Q: What does DD-r2SCAN give for tin on the hafnium site complexed with a missing oxygen atom in monoclinic hafnia (3-fold Hf-coordinated O site, mean distance 2.08 Å, total magnetic moment 0 μB for q = 0 and 1 μB for q = -1) (remark: such values missed their lab check)?
A: The structural relaxation energy of the q = 0 state from the atomic positions of the q = -1 state is 1.03 eV, the dimensionless Huang–Rhys coupling constant S for the defect relaxing in charge state 0 from its charge -1 geometry is 31, the effective harmonic phonon energy of the q = 0 potential energy curve in the 0/-1 configuration coordinate diagram is 27 meV, the structural relaxation energy of the q = -1 state from the atomic positions of the q = 0 state is 1.11 eV, the dimensionless Huang–Rhys coupling constant S for the defect relaxing in charge state -1 from its charge 0 geometry is 38 and the effective harmonic phonon energy of the q = -1 potential energy curve in the 0/-1 configuration coordinate diagram is 24 meV.